Calculated properties

compound	system	functional	remark	E_B(Ti 2p3/2) − E_B(substrate Ti 2p3/2) [eV]	initial-state component of the Ti 2p3/2 binding energy shift with respect to the substrate line [eV]	final-state term of ΔE_B(Ti 2p3/2) relative to the substrate peak [eV]
hydroxylated (001) face of anatase-phase TiO2 bearing 4.7 terminal OH groups per square nanometer	surface Ti atom (bonded to 5 O, and to O of the adsorbate; 1.5 Å below the adsorbate-free surface's top heavy atom) beside intact adsorbed BuPO3H2, coverage 0.78 per nm²	r2SCAN ΔSCF on r2SCAN+rVV10 geometries	its lab check passed, but had no case like this; the real surface's full reconstruction is left out; less sure for a transition metal in a compound	0.14	0.03	0.11